Computed values

[HSE] Si vacancy with added 2 H near the interface of SiO2 on the polar faces of 4H-SiC, 0.7 Å deep in 4H-SiC, interface 1, Si-face (0001) 4H-SiC/SiO₂ (remark: one site in one model; the defect moves or rebonds away from this site; includes a wider rearrangement of the stack; the passivant doesn't stay bonded at the defect; its depth differs with its charge; not checked against measurements): binding energy (positive if bound) relative to 2 separate atoms of interstitial H 7.0 Å into the 4H-SiC (Fermi level at the VBM of 4H-SiC) = 1.16 eV